First-principles data

In2WN4 in Imma
functional: DFT-r2SCAN
net magnetic moment μ: 0.00 Bohr magnetons per atom

(011) Sr2CdO2I2 surface in P21/c
functional: r2SCAN+rVV10
specific surface energy: 0.51 J m⁻²